HSEsol gives the (010) face of Cu2CdGeSSe3 [#8] (t_film = 8.0 Å) an electron affinity of 4.22 eV.
HISS predicts that the (100) surface of RaBe2P2 [I4/mmm] (5.6 Å film) has an electron affinity of 3.60 eV.
r2SCAN meta-GGA predicts that the (100) face of YBO2Se [#36] (t_film = 8.4 Å) has an electron affinity of 2.24 eV.
HSE06 hybrid DFT gives the (100) surface of Cs2PdTe2 [Immm] (8.1 Å film) an electron affinity of 2.11 eV.